Calculated properties

ordered Mg0.2Cd0.4Zn0.4Te (I-4m2) / PET-MAD-S 1.6 (machine-learned potential) / modulus of rigidity (Hill average) 17.18 GPa / Young's modulus (Voigt–Reuss–Hill average) 45.20 GPa / stiffness matrix element C11 68.31 GPa / stiffness matrix element C12 19.53 GPa / stiffness matrix element C13 33.42 GPa / stiffness matrix element C33 57.37 GPa
ordered InP0.4As0.6 (I-4m2) / GFN1-xTB (tight binding) / modulus of rigidity (Hill average) 17.50 GPa / Young's modulus (Voigt–Reuss–Hill average) 47.75 GPa / stiffness matrix element C11 86.18 GPa / stiffness matrix element C12 38.68 GPa / stiffness matrix element C13 50.40 GPa / stiffness matrix element C33 75.58 GPa
ordered Ga0.75Al0.25Sb0.75As0.25 (Pm) / PBEsol / modulus of rigidity (Hill average) 30.84 GPa / Young's modulus (Voigt–Reuss–Hill average) 77.92 GPa / maximum phonon frequency at Γ (simulation cell) 328.4 cm^-1 / energy of mixing ΔE_mix (reference states: Ga3AlAs4 and Ga3AlSb4, both in space group Pm) 29.24 meV per atom / Poisson's ratio (Hill) 0.263 / theoretical Vickers hardness (H_v, empirical model) 4.657 GPa
Cd4SSeTe2 (Cm) / SevenNet-0 (machine-learned potential) / modulus of rigidity (Hill average) 10.17 GPa / Young's modulus (Voigt–Reuss–Hill average) 27.97 GPa / Poisson's ratio (Hill) 0.374 / longitudinal wave velocity of the polycrystalline aggregate 3.099 km s⁻¹ / transverse sound velocity v_t of the polycrystalline aggregate 1.389 km s⁻¹ / Debye temperature Θ_D from the average sound velocity 146.7 K
AlGa2MgBa (I-4m2) / PET-MAD-S 1.6 (machine-learned potential) / modulus of rigidity (Hill average) 35.63 GPa / Young's modulus (Voigt–Reuss–Hill average) 84.55 GPa / stiffness matrix element C11 89.02 GPa / stiffness matrix element C12 22.06 GPa / stiffness matrix element C13 28.55 GPa / stiffness matrix element C33 69.34 GPa
Ca2AlGaO5 (Cm) / PBEsol / modulus of rigidity (Hill average) 64.21 GPa / Young's modulus (Voigt–Reuss–Hill average) 166.4 GPa / maximum phonon frequency at Γ (simulation cell) 783.3 cm^-1 / energy of mixing ΔE_mix (reference states: Ca2Al2O5 and Ca2Ga2O5, both in space group Fmmm) 1.213 meV per atom / Poisson's ratio (Hill) 0.296 / longitudinal wave velocity of the polycrystalline aggregate 7.399 km s⁻¹
Cd2Sn2NAs3 (C2) / r2SCAN / modulus of rigidity (Hill average) 27.39 GPa / Young's modulus (Voigt–Reuss–Hill average) 72.21 GPa / Poisson's ratio (Hill) 0.318 / longitudinal wave velocity of the polycrystalline aggregate 4.155 km s⁻¹ / transverse sound velocity v_t of the polycrystalline aggregate 2.146 km s⁻¹ / Debye temperature Θ_D from the average sound velocity 246.4 K
RhNiAl2 (Cm) / MACE-MPA-0 (machine-learned potential) / modulus of rigidity (Hill average) 75.29 GPa / Young's modulus (Voigt–Reuss–Hill average) 195.6 GPa / Poisson's ratio (Hill) 0.299 / longitudinal wave velocity of the polycrystalline aggregate 6.208 km s⁻¹ / transverse sound velocity v_t of the polycrystalline aggregate 3.326 km s⁻¹ / Debye temperature Θ_D from the average sound velocity 468.6 K
SrLi2Ag2P2 (R-3m) / MACE-MPA-0 (machine-learned potential) / modulus of rigidity (Hill average) 30.95 GPa / Young's modulus (Voigt–Reuss–Hill average) 78.35 GPa / stiffness matrix element C11 107.8 GPa / stiffness matrix element C12 34.23 GPa / stiffness matrix element C13 28.57 GPa / stiffness matrix element C33 104.0 GPa
Ag2BaSiS3Se (P1) / PET-OMat-S+D3(BJ) (machine-learned potential) / modulus of rigidity (Hill average) 18.05 GPa / Young's modulus (Voigt–Reuss–Hill average) 48.09 GPa / Poisson's ratio (Hill) 0.332 / longitudinal wave velocity of the polycrystalline aggregate 3.795 km s⁻¹ / transverse sound velocity v_t of the polycrystalline aggregate 1.905 km s⁻¹ / Debye temperature Θ_D from the average sound velocity 223.0 K
CdK2Cl2Br2 (I4/mmm) / SOGGA / modulus of rigidity (Hill average) 8.23 GPa / Young's modulus (Voigt–Reuss–Hill average) 21.86 GPa / stiffness matrix element C11 43.88 GPa / stiffness matrix element C12 9.58 GPa / stiffness matrix element C13 12.19 GPa
Ti4Ga3Hg (I4/mmm) / MACE-MPA-0 (machine-learned potential) / modulus of rigidity (Hill average) 62.37 GPa / Young's modulus (Voigt–Reuss–Hill average) 160.6 GPa / stiffness matrix element C11 189.9 GPa / stiffness matrix element C12 70.98 GPa / stiffness matrix element C13 108.1 GPa / stiffness matrix element C33 182.7 GPa